Calculated properties

- BeZnTeS in Cm: PBEsol+D3 (remark: doubtful: it includes the strain energy of another functional's geometry) mixing energy relative to BeZnTe2 and BeZnS2 in the R3m structure 56.23 meV per atom